DFT results

When Se on As's site in Al8SbAs7 in F-43m (an ordered alloy, on the 24g site with 4 Al neighbours at a mean 2.47 Å) is calculated with DD-RSH-CAM, the distance from the Se atom to its nearest neighbour, Al (charge +1) is 2.54 Å and the displacement of the Se atom from the lattice site (charge +1) is 0.01 Å.